Simulation summary

r²SCAN predicts that orthorhombic ZrY₃Li₃O₈ in C222 has an effective mass of electrons of 0.84 m_e.